DFT results

Compound & Space group & Method & Reflectance (450 nm) [%] & Reflectance (550 nm) [%] & Reflectance (633 nm) [%] & Reflectance (650 nm) [%] \\
\hline
monoclinic nickel platinum telluride Ni2PtTe6 & C2/m & r2SCAN+rVV10 & 60 & 66 & 67 & 66 \\